Task: estimate the HSE06 result for Zr-site Mg in ferroelectric orthorhombic zirconia (remark: this charge state isn't settled).
Answer: d_min(Mg–O), q = +1 1.99 angstrom and Mg dopant offset from the lattice site at q = +1 0.33 angstrom